## rhombohedral ordered Sc₀.₅Ga₀.₂₅Al₀.₂₅N (space group R3m), neutral nitrogen-site vacancy (next to 3 Al and 3 Ga), 32-atom supercell, elemental reference states
LDA results
remark: doubtful: it includes the strain energy of another functional's geometry
formation energy: 2.79 eV

## InLiO (space group P4/mmm), (110) surface, 6.4 Å film
PW91 results
theoretical bandgap: 0.00 eV

## rhombohedral ordered Ge₀.₂₅Si₀.₇₅ (space group R3m), (112̄0) facet, H-terminated 3.9 Å slab
PBE results
theoretical minimum direct band gap: 2.126 eV

## rhombohedral In (space group R3̄m), (101̄0) facet, thickness t = 9.3 Å
PBE results
surface energy σ: 0.34 J m-2
measured: In (I4/mmm): mean surface energy 0.63 J/m² (generally measured just below melting point)

## CsNiCl3-type CsCdBr₃, substitutional antimony impurity at the cadmium site, substituted fraction x = 1/6
SCAN results
max. atomic spin moment ms: 0.316 μ_B

## rock-salt CaS, (001) facet, thickness t = 8.5 Å
r2SCAN results
electron affinity (EA): 2.10 eV

## trigonal Ga₂AlAs₂Sb (space group P3m1), (112̄0) facet, thickness t = 4.2 Å
PBE results
mean distance to the closest neighbouring atom: 2.474 angstrom
slab thickness d between the centres of the outermost atoms: 2.974 angstrom
smallest interatomic separation: 2.423 angstrom

## orthorhombic MnFeCo₂ (space group Imm2)
PBEsol results
remark: doubtful
density of states within about 0.2 eV of the Fermi energy: 0.806 states/eV per atom